Computed values

1. oxygen vacancy with added hydrogen near the interface between HfSiO4 and (001) silicon, depth 0.4 Å into a-HfSiO4 above interface 1, the upper Si(001) face: HSE06 (remark: one site in one model; not checked against measurements) H binding energy (positive if bound) relative to interstitial H 7.6 Å into amorphous HfSiO4, Fermi level at the VBM of Si 1.05 eV, Eb (>0 bound) vs. interstitial H at 7.6 Å in a-HfSiO4, EF at Si mid-gap 1.05 eV, H binding energy (positive if bound) relative to interstitial H 7.6 Å into amorphous HfSiO4, Fermi level at the CBM of Si 0.04 eV